Computed values

monoclinic LuLiI4 in P2/c, #13 / r2SCAN / theoretical density: 4.93 g/cm^3 / decomposition energy (negative if stable): 43 meV/atom / cohesive energy (E_coh): 3.28 eV per atom
tetragonal Cr2YGe2 in I4/mmm, #139 / r2SCAN / theoretical density: 6.22 g/cm^3 / decomposition energy (negative if stable): -100 meV/atom / cohesive energy (E_coh): 4.29 eV per atom / total density of states (TDOS) at E_F: 0.42 per eV per atom
Nd3Cu3Bi4 in I-43d / PBE / theoretical density: 9.68 g/cm^3 / decomposition energy (negative if stable): -7 meV/atom
hexagonal VTaHfB6 in P6_3/mmc, #194 / r2SCAN / theoretical density: 9.73 g/cm^3 / decomposition energy (negative if stable): 59 meV/atom / cohesive energy (E_coh): 7.04 eV per atom / total density of states (TDOS) at E_F: 0.30 per eV per atom
orthorhombic IrCoGe2 in Pmn2_1, #31 / r2SCAN / theoretical density: 11.41 g/cm^3 / decomposition energy (negative if stable): 45 meV/atom / cohesive energy (E_coh): 5.10 eV per atom / total density of states (TDOS) at E_F: 0.48 per eV per atom
orthorhombic FeLiAsO4 in Imma, #74 / r²SCAN+U / theoretical density: 4.71 g/cm^3
rhombohedral TaAu3S4 in R3, #146 / r²SCAN+rVV10 / theoretical density: 8.20 g/cm^3 / decomposition energy (negative if stable): 140 meV/atom / cohesive energy (E_coh): 4.37 eV per atom
monoclinic Pd3Ir5Na4B8 in P2, #3 / r2SCAN / theoretical density: 8.43 g/cm^3 / decomposition energy (negative if stable): 11 meV/atom / cohesive energy (E_coh): 5.43 eV per atom / total density of states (TDOS) at E_F: 0.16 per eV per atom
trigonal HfTeSe in P3m1, #156 / r²SCAN+D3 / theoretical density: 7.60 g/cm^3 / decomposition energy (negative if stable): 8 meV/atom
rhombohedral Ac3SbS3 in R3c, #161 / r²SCAN+rVV10 / theoretical density: 7.43 g/cm^3 / cohesive energy (E_coh): 5.57 eV per atom
orthorhombic CuS8 in P2_12_12, #18 / PBE / theoretical density: 1.95 g/cm^3 / decomposition energy (negative if stable): 42 meV/atom / cohesive energy (E_coh): 3.11 eV per atom / total density of states (TDOS) at E_F: 0.19 per eV per atom
Heusler Ni2MgSb / r2SCAN / theoretical density: 7.67 g/cm^3 / decomposition energy (negative if stable): 127 meV/atom / cohesive energy (E_coh): 3.59 eV per atom / total density of states (TDOS) at E_F: 0.39 per eV per atom